| formula | space group | system | theory | remark | result |
|---|---|---|---|---|---|
| Nb4VO5 | R-3m | gap: HSE06, wavelength: 365, period: 100, width: 30, height: 150 | Meep, on r²SCAN+U | - | polarization extinction ratio (PER) of the wire grid at 365 nm 21.6 dB; wire grid polarizer transmission (365 nm) 64 % |
| ScZr6N8 | Fm-3m | - | Meep, on r²SCAN | - | polarization extinction ratio (PER) of the wire grid at 365 nm 13.6 dB; wire grid polarizer transmission (365 nm) 72 % |
| Co4RuBe20Al4Si | R3m | - | Meep, on r²SCAN with the gap of HSE06 | a lower bound | polarization extinction ratio (PER) of the wire grid at 365 nm 67.6 dB |
| beta-MnO2 | P42/mnm | gap: own, wavelength: 365, period: 100, width: 30, height: 150 | Meep, on r²SCAN | - | polarization extinction ratio (PER) of the wire grid at 365 nm 28.0 dB; wire grid polarizer transmission (365 nm) 65 % |
| TaVN2 | P-6m2 | gap: HSE06, wavelength: 365, period: 100, width: 30, height: 150 | an index that was given by hand | with an index that was given by hand | polarization extinction ratio (PER) of the wire grid at 365 nm 38.3 dB; wire grid polarizer transmission (365 nm) 63 %; n_film(365 nm) 3.27; thin-film extinction coefficient (k) at λ = 365 nm 2.52 |
| MoAlGe | P3212 | - | Meep, on r²SCAN | - | polarization extinction ratio (PER) of the wire grid at 365 nm 52.9 dB; wire grid polarizer transmission (365 nm) 59 % |
| Zn3Ru8Te19 | Pmn21 | gap: own, wavelength: 365, period: 100, width: 30, height: 150 | Meep, on r²SCAN+rVV10 | - | polarization extinction ratio (PER) of the wire grid at 365 nm 46.6 dB; wire grid polarizer transmission (365 nm) 61 % |
| B1 TiC | - | - | Meep, on r²SCAN | - | polarization extinction ratio (PER) of the wire grid at 365 nm 31.8 dB; wire grid polarizer transmission (365 nm) 65 % |
| W2B | I4/mcm | gap: HSE06, wavelength: 365, period: 100, width: 30, height: 150 | an index that was given by hand | with an index that was given by hand | polarization extinction ratio (PER) of the wire grid at 365 nm 58.9 dB; wire grid polarizer transmission (365 nm) 59 %; n_film(365 nm) 3.93; thin-film extinction coefficient (k) at λ = 365 nm 2.54 |
| HfRh3B | Pm-3m | - | Meep, on r²SCAN | - | polarization extinction ratio (PER) of the wire grid at 365 nm 41.6 dB; wire grid polarizer transmission (365 nm) 63 % |
| TaRe2B | Cmcm | - | Meep, on r²SCAN | - | polarization extinction ratio (PER) of the wire grid at 365 nm 46.8 dB; wire grid polarizer transmission (365 nm) 60 % |
| Y5NiSe4 | I4/m | - | Meep, on r²SCAN | - | polarization extinction ratio (PER) of the wire grid at 365 nm 13.8 dB; wire grid polarizer transmission (365 nm) 71 % |
| ReRuB | Cmmm | - | Meep, on r²SCAN | - | polarization extinction ratio (PER) of the wire grid at 365 nm 32.2 dB; wire grid polarizer transmission (365 nm) 66 % |
| Y3Zn2Al2Ge4As | R3m | - | Meep, on r²SCAN | - | polarization extinction ratio (PER) of the wire grid at 365 nm 34.3 dB; wire grid polarizer transmission (365 nm) 64 % |
| NiPt3O6 | Pbam | - | Meep, on r²SCAN+U with the gap of HSE06 | - | polarization extinction ratio (PER) of the wire grid at 365 nm 22.6 dB; wire grid polarizer transmission (365 nm) 69 % |
| Sc8MgRu12Sn3 | I4/mmm | - | Meep, on r²SCAN | - | polarization extinction ratio (PER) of the wire grid at 365 nm 47.7 dB; wire grid polarizer transmission (365 nm) 60 % |
| Hf3CoRh2Bi3 | I-4m2 | - | Meep, on r²SCAN with the gap of HSE06 | - | polarization extinction ratio (PER) of the wire grid at 365 nm 53.4 dB; wire grid polarizer transmission (365 nm) 57 % |
| Ta2WSi6 | C222 | - | Meep, on r²SCAN | - | polarization extinction ratio (PER) of the wire grid at 365 nm 58.2 dB; wire grid polarizer transmission (365 nm) 58 % |
| Ti5FeOs2O | P4/mmm | - | Meep, on r²SCAN | - | polarization extinction ratio (PER) of the wire grid at 365 nm 41.0 dB; wire grid polarizer transmission (365 nm) 64 % |
| W2Os2N | R-3m | - | Meep, on r²SCAN | - | polarization extinction ratio (PER) of the wire grid at 365 nm 48.6 dB; wire grid polarizer transmission (365 nm) 57 % |
| Sr2In3GaAs4 | P3m1 | - | Meep, on r²SCAN with the gap of HSE06 | - | polarization extinction ratio (PER) of the wire grid at 365 nm 62.2 dB; wire grid polarizer transmission (365 nm) 58 % |
| half-Heusler TiNiGe | F-43m | - | Meep, on r²SCAN with the gap of HSE06 | - | polarization extinction ratio (PER) of the wire grid at 365 nm 43.0 dB; wire grid polarizer transmission (365 nm) 62 % |
| Ag3Sn2Ge3P6 | I-43m | - | Meep, on r²SCAN with the gap of HSE06 | - | polarization extinction ratio (PER) of the wire grid at 365 nm 51.2 dB; wire grid polarizer transmission (365 nm) 60 % |
| 2H-MoS2 | - | gap: G0W0, wavelength: 365, period: 100, width: 30, height: 150 | Meep, on r²SCAN+rVV10 with the gap of G0W0 from r²SCAN | - | polarization extinction ratio (PER) of the wire grid at 365 nm 46.6 dB; wire grid polarizer transmission (365 nm) 61 % |